Calculated properties

We ran HSE12s on Mg₅RhZn in P4/mmm and found that its average volume per atom is 19.8 Å^3/atom. When GeSi₅ in P3̄m1 (+2% uniaxial strain along [0001]) is calculated with CHGNet 0.3.0 (machine-learned potential), the average volume per atom is 21.1 Å^3/atom. When Nb2MoSe8 in C2/m is calculated with DFT-PBEsol, the average volume per atom is 28.8 Å^3/atom. We ran DFT-PBEsol on HgS₄Zn₃ in P3m1 (+2% biaxial strain in the (0001) plane) and found that its average volume per atom is 21.1 Å^3/atom. We ran DFT-r2SCAN on Au₂Ni₃PdTa₂ in Ibam (Ibam order with 50% unlike pairs) and found that its average volume per atom is 14.3 Å^3/atom. We ran DFT-PBEsol on Mg2PbHg4Te7 in R3m and found that its average volume per atom is 35.7 Å^3/atom. When CoGeOS in P4/nmm is calculated with rev-vdW-DF2, the average volume per atom is 17.0 Å^3/atom. When VCo3Ni2 in C2/m is calculated with DFT-PBEsol (remark: doubtful), the average volume per atom is 10.5 Å^3/atom. We ran PET-OMat-S (machine-learned potential) on Sc4Te3S4 in C2/m and found that its average volume per atom is 23.9 Å^3/atom. We ran PET-OMat-S (machine-learned potential) on S₂Se₂Sn₇Te₃ in C2/m and found that its average volume per atom is 29.1 Å^3/atom. When Co₂Si₂Zr in I4/mmm (-1.5% biaxial strain in the (100) plane) is calculated with DFT-r2SCAN, the average volume per atom is 13.0 Å^3/atom. When HgMn₃Se₃Te in P3m1 (spins ferromagnetic) is calculated with r2SCAN+rVV10, the average volume per atom is 27.6 Å^3/atom.